{"formula": "gas-phase dissociation InCl3(OMe2)⁻ → InCl2(OMe2)⁻ + Cl", "xc": "ωB97M-V//ωB97X-D3(BJ)", "remark": "not checked against measurements", "reaction energy for dissociation at 0 K [eV]": 2.68}
{"formula": "gas-phase fragmentation of the TeO₂Br₂⁻ anion to O⁻ and neutral TeOBr₂", "xc": "ωB97M-V//ωB97X-D3(BJ)", "remark": "not checked against measurements", "reaction energy for dissociation at 0 K [eV]": 4.25}
{"formula": "gas-phase dissociation SnMe2F⁺ → SnMeF + CH3⁺", "xc": "ωB97M-V//ωB97X-D3(BJ)", "remark": "not checked against measurements", "reaction energy for dissociation at 0 K [eV]": 3.98}
{"formula": "gas-phase dissociation MoO(acac)2⁻ → MoO(acac)⁻ + acac", "case": "acac: acetylacetonato", "xc": "ωB97M-V//ωB97X-D3(BJ)", "remark": "not checked against measurements; a ground state's spin is unsure; spin-contaminated", "reaction energy for dissociation at 0 K [eV]": 3.74}
{"formula": "gas-phase dissociation MoCl5(OMe2)⁻ → MoCl5⁻ + Me2O", "xc": "ωB97M-V//ωB97X-D3(BJ)", "remark": "not checked against measurements; far from the other functionals", "reaction energy for dissociation at 0 K [eV]": 0.43}
{"formula": "gas-phase dissociation Sn(OH)(Me-amd)⁺ → Sn(OH)⁺ + Me-amd", "case": "Me-amd: N,N'-dimethylacetamidinato", "xc": "ωB97M-V//ωB97X-D3(BJ)", "remark": "not checked against measurements", "reaction energy for dissociation at 0 K [eV]": 2.73}
{"formula": "gas-phase dissociation Ga(C5Me5)Me2⁻ (rearranged) → Ga(C5Me5)Me + CH3⁻", "xc": "ωB97M-V//ωB97X-D3(BJ)", "remark": "not checked against measurements", "reaction energy for dissociation at 0 K [eV]": 3.03}
{"formula": "gas-phase dissociation GeMe(NH2)2⁻ → GeMe(NH2)⁻ + NH2", "xc": "ωB97M-V//ωB97X-D3(BJ)", "remark": "not checked against measurements", "reaction energy for dissociation at 0 K [eV]": 3.32}